Simulation summary

trigonal Pt$_{2}$CoO$_{6}$(11$\bar{2}$0) surface [P$\bar{3}$1m], 10.2 Å thick film
functional: GGA-PBEsol
net magnetic moment μ: 0.41 μ_B/atom